Computed values

Crystal	Space group	Functional	Heat of formation [eV/atom]
Co4SiGe3	R3	PBEsol	-0.4